DFT (LDA) gives Cs on the Ba site in cubic perovskite BaZrO3 (1 out of 8) (remark: doubtful: it includes the strain energy of another functional's geometry) a substitution energy of 4.7 eV.